DFT results

When Hg4N2ICl [#194] is calculated with r²SCAN, the mixing energy relative to Hg2NCl and Hg2NI in the P63/mmc structure is -3.078 meV atom⁻¹.